Computed values

bare Ru(0001) surface, reaction [C2H5O]* + HfCl4 → Cl* + [C2H5O]HfCl3* at a full inhibitor layer of ethanol (bound by EtOH → C2H5O* + ½ H2; 5.7 per nm²), less one molecule per cell,, surface cell area 1.57 nm² by optB88-vdW//r²SCAN+rVV10 (remark: not checked against measurements; an unconfirmed saddle) => transition-state energy relative to the separated reactants -2.56 eV
β-Si3N4(0001) with 6.0 OH/nm² and 6.0 NH/nm², reaction N-H* + Hf(NO3)4 → N-Hf(NO3)3* + HNO3, surface cell area 1.50 nm² by HSE06-D3(BJ)//r²SCAN+rVV10 (remark: r2SCAN+rVV10 missed its lab check on barriers; other bonds change too; the slab has a lower form) => transition-state energy relative to the separated reactants 0.69 eV
bare W(110) surface, reaction [C4H10O3P]H* + Hf(MeCp)2Me(OMe) → [C4H10O3P]Hf(MeCp)2(OMe)* + CH4 (Hf(MeCp)2Me(OMe) = methoxo(methyl)bis(methylcyclopentadienyl)hafnium) at a full inhibitor layer of butylphosphonic acid (bound by BuPO3H2 → PC4H10O3* + ½ H2; 5.4 per nm²), less one molecule per cell,, surface cell area 1.48 nm² by r²SCAN+rVV10 (remark: not checked against measurements; the reference layer relaxed to a lower form) => transition-state energy relative to the separated reactants 1.06 eV, ETS − EIS, with the adsorbed state as initial state (IS) 1.70 eV
Si40C44H60 model of a-SiC:H at 42 at% H, reaction Si-H + HF → Si-F + H2 of one molecule with one Si-H bond, lowest-lying among such bonds considered by rev-vdW-DF2 on r²SCAN+rVV10 geometries (remark: barely checked against measurements; the glass is a bond-switching model; probably about 0.2 eV too low, to judge by coupled cluster on molecules) => barrier height ΔE‡ relative to the infinitely separated molecule and glass 0.77 eV
H-free amorphous silicon oxycarbide with 9 at.% C (Si42C10O64 model), reaction Si-O + NH3 → Si-NH2 + H-O of one molecule with one Si-O bond, at one 1.68 Å bond selected for low transition-state and product energies, attacked Si coordinated by 3 O and 1 C, leaving O by 2 Si, Si–O–Si angle 125° by r²SCAN+rVV10 (remark: barely checked against measurements; the glass is a bond-switching model; probably about 0.2 eV too low, to judge by coupled cluster on molecules) => barrier height ΔE‡ relative to the infinitely separated molecule and glass -0.35 eV, ΔE‡ relative to the molecule's lowest minimum beside the bond 0.53 eV
bare Pt(111), reaction HfCp2Cl2 → Hf(C5H5)2Cl* + Cl* (HfCp2Cl2 = dichlorobis(cyclopentadienyl)hafnium), 1.07 nm² cell by r²SCAN+rVV10 (remark: this method missed its lab check on barriers; its electronic state is in doubt; the saddle covers only part of the step; the saddle may be that of another motion) => transition-state energy relative to the separated reactants -1.40 eV
clean TiN(100) surface, reaction RuO4 → RuO3* + O* at a full inhibitor layer of bis(dimethylamino)dimethylsilane (bound by SiMe2(NMe2)2 → SiC4H12N* + C2H6N*; 1.1 per nm²), less one molecule per cell,, surface cell area 1.78 nm² by rev-vdW-DF2//r²SCAN+rVV10 (remark: not checked against measurements; from a constrained structure, not a true saddle; its electronic state is in doubt; other bonds change too) => transition-state energy relative to the separated reactants -6.11 eV, shift of the transition-state energy by the inhibitor, inhibited less uninhibited surface, each at its best site -0.50 eV
a-HfO2 with an OH site density of 6.7 sites/nm², reaction O-H* + HfCp2Cl2 → O-Hf(C5H5)Cl2* + CpH (HfCp2Cl2 = dichlorobis(cyclopentadienyl)hafnium) at a full inhibitor layer of butanethiol (bound by BuSH + OH* → C4H9S* + H2O; 3.3 per nm²), surface cell area 1.19 nm² by optB88-vdW//r²SCAN+rVV10 (remark: not checked against measurements; a surface atom is drawn up, over an unknown barrier; from a constrained structure, not a true saddle; one patch of a glass that a learned potential made) => transition-state energy relative to the separated reactants 1.13 eV, ETS − EIS, with the adsorbed state as initial state (IS) 2.16 eV, shift of the transition-state energy by the inhibitor, inhibited less uninhibited surface, each at its best site 1.86 eV
amorphous hydrogenated silicon carbonitride (a-SiCN:H) containing 21 at.% hydrogen (Si46N32C26H28 model), reaction Si-H + H2O → Si-OH + H2 of one molecule with one Si-H bond, at one Si–H bond of length 1.49 Å chosen for a low saddle-point energy, with nearest neighbours 1 H, 1 N and 2 C for the attacked atom and 1 Si for the leaving atom by PBE0-D3(BJ) on r²SCAN+rVV10 geometries (remark: barely checked against measurements; the glass is a bond-switching model; other bonds change too; this glass's gap and easiest reactions may be those of defects; probably about 0.2 eV too low, to judge by coupled cluster on molecules) => barrier height ΔE‡ relative to the infinitely separated molecule and glass 0.93 eV, ΔE‡ relative to the molecule's lowest minimum beside the bond 1.75 eV
a-SiO2 with an OH site density of 4.1 sites/nm², reaction [C4H9O3P]H* + Mo(NtBu)2(NMe2)2 → [C4H9O3P]Mo(NtBu)2(NMe2)* + HNMe2 (Mo(NtBu)2(NMe2)2 = bis(tert-butylimido)bis(dimethylamido)molybdenum) at a full inhibitor layer of butylphosphonic acid (bound by BuPO3H2 + OH* → PC4H10O3* + H2O; 3.4 per nm²), surface cell area 1.45 nm² by ωB97M-V//r²SCAN+rVV10 (remark: not checked against measurements; from a constrained structure, not a true saddle; one patch of a glass that a learned potential made; the slab has a lower form) => transition-state energy relative to the separated reactants -1.07 eV
Cu2O(100) with 5.6 bridging OH per nm² (a model of copper's native oxide), reaction Hf(NMe2)4 → Hf(NMe2)3* + NMe2* (Hf(NMe2)4 = tetrakis(dimethylamido)hafnium) at a full inhibitor layer of aniline (bound by aniline + OH* → C6H6N* + H2O; 4.2 per nm²), less one molecule per cell,, 1.43 nm² cell by r²SCAN+rVV10 (remark: not checked against measurements; the top may be a constrained point on the way into the layer) => transition-state energy relative to the separated reactants 1.06 eV
bare Cu(111), reaction HfCp(NMe2)3 → Hf(C5H5)(NMe2)2* + NMe2* (HfCp(NMe2)3 = (cyclopentadienyl)tris(dimethylamido)hafnium) at a full inhibitor layer of iodoethane (bound by EtI → C2H5* + I*; 2.7 per nm²), 1.48 nm² cell by r²SCAN+rVV10 (remark: not checked against measurements; a structure isn't fully relaxed; from a constrained structure, not a true saddle; the inhibitors move aside, over an unknown barrier) => transition-state energy relative to the separated reactants 1.10 eV, ETS − EIS, with the adsorbed state as initial state (IS) 1.92 eV, shift of the transition-state energy by the inhibitor, inhibited less uninhibited surface, each at its best site 1.87 eV